First-principles data

Hf2Pd2LiAg (space group Amm2)
functional: WC
formation energy: -0.43 eV per atom

LiCuGa2Se2S2 (space group C2)
functional: DFT-HSE06
formation energy: -0.89 eV per atom

Mg3HfZr2N6 (space group C2/m)
functional: r2SCAN+D3(BJ)-ATM
remark: doubtful: it includes the strain energy of another functional's geometry
formation energy: -1.67 eV per atom

ordered YSi0.75Ge1.25 (space group C2)
functional: BEEF-vdW
formation energy: -0.47 eV per atom

La2PdCuZn4 (space group Amm2)
functional: DFT-r2SCAN
formation energy: -0.47 eV per atom

CsRbLa2O4 (space group P-6m2)
functional: DFT (LDA)
remark: doubtful: it includes the strain energy of another functional's geometry
formation energy: -2.79 eV per atom

GdGaO3 (space group R3c)
functional: MACE-MPA-0 (machine-learned potential)
formation energy: -2.77 eV per atom

RbK2P (space group Fm-3m)
functional: DFT (LDA)
formation energy: -0.25 eV per atom

In4AlBi4Sb (space group P1)
functional: DFT (LDA)
remark: doubtful: it includes the strain energy of another functional's geometry
formation energy: 0.02 eV per atom

W4CuGa (space group I422)
functional: DFT-PBEsol
formation energy: 0.25 eV per atom

MgSc2Ni (space group P4/mmm)
functional: DFT (LDA)
formation energy: -0.29 eV per atom

In2NAs (space group Pmc21)
functional: DFT-PBEsol
formation energy: 0.03 eV per atom

K4CuP2S8 (space group P-1)
functional: DFT-PBEsol
formation energy: -0.82 eV per atom

ordered In0.5Ga0.5Sb (space group C222)
functional: DFT-r2SCAN
formation energy: 0.02 eV per atom

LiNb3O8 (space group Cm)
functional: optB86b-vdW
remark: doubtful: it includes the strain energy of another functional's geometry
formation energy: -2.63 eV per atom

ZrNH (space group F-43m)
functional: DFT-r2SCAN
formation energy: -1.33 eV per atom

IrRhHgGa (space group F-43m)
functional: PET-OMAD-S (machine-learned potential)
formation energy: -0.07 eV per atom

ordered Sn0.25Ge0.375Si0.375 (space group R3m)
functional: vdW-DF3-opt1
remark: doubtful: it includes the strain energy of another functional's geometry
formation energy: 0.10 eV per atom

ordered ZrIn0.5Al0.5 (space group P4/mmm)
functional: DFT-PBEsol
formation energy: -0.44 eV per atom

Hg3GeO4 (space group P1)
functional: optPBE-vdW
formation energy: -0.83 eV per atom

LiSrP (space group P-6m2)
functional: PET-OMat-S (machine-learned potential)
formation energy: -0.91 eV per atom

Mg3Pt3Ge (space group R-3m)
functional: DFT-r2SCAN
formation energy: -0.66 eV per atom

AsGaO2S (space group P4mm)
functional: SevenNet-l3i5+D3(BJ) (machine-learned potential)
formation energy: -1.06 eV per atom

CaTl2Br4 (space group C2/m)
functional: r2SCAN+rVV10
remark: doubtful: it relaxed to a cell whose proportions differ from the given one's by over 8%
formation energy: -1.71 eV per atom